## Al(CH3)2Cl adsorbed on Rh(111)
rev-vdW-DF2 results
remark: some starts fell apart, so it may be short-lived
change in zero-point energy upon adsorption: 0.01 eV
net QTAIM charge on the adsorbate: 0.69 e
ΔΦ_ads at an area of 1.01 nm² per adsorbate: -0.21 eV
harmonic ν_max of the adsorbate: 3012 cm⁻¹

## cyclo[CH2CH2CH2CH2CH2] adsorbed on Co/Si-terminated CoSi(100)
rev-vdW-DF2 results
change in zero-point energy upon adsorption: -0.03 eV
net QTAIM charge on the adsorbate: -0.01 e
ΔΦ_ads at an area of 1.17 nm² per adsorbate: -0.43 eV
harmonic ν_max of the adsorbate: 3009 cm⁻¹

## cyclo-CH(SiI₃)CHCHCHCH adsorption structure on NiSi(111) with Ni/Si surface termination
rev-vdW-DF2 results
change in zero-point energy upon adsorption: 0.02 eV
net QTAIM charge on the adsorbate: -1.23 e
ΔΦ_ads at an area of 1.16 nm² per adsorbate: -0.31 eV
harmonic ν_max of the adsorbate: 3116 cm⁻¹

## Al(CH3CH(CH2)CH3)2(iPr-amd) adsorbed on Al/Ni-terminated NiAl(110), iPr-amd: N,N'-diisopropylacetamidinate
rev-vdW-DF2 results
change in zero-point energy upon adsorption: -0.01 eV
net QTAIM charge on the adsorbate: -0.10 e
ΔΦ_ads at an area of 1.64 nm² per adsorbate: -0.29 eV
harmonic ν_max of the adsorbate: 3032 cm⁻¹